Compound  Symmetry  System  Functional  Remark  top zone-centre optical mode [cm⁻¹]
MoW3S8  P-6m2, #187  +1% uniaxial deformation along [1-100], cell otherwise fixed  CHGNet 0.3.0+D3(BJ) (machine-learned potential)  without LO-TO splitting  425
VN  P6_3/mmc, #194  (0001)-plane biaxial strain: -0.5%  PET-OMat-S (machine-learned potential)  without LO-TO splitting  676
SrLi2  Fd-3m, #227  -  vdW-DF-cx  without LO-TO splitting  277
SnSi5Ge6  C2  -  GFN1-xTB (tight binding)  without LO-TO splitting  343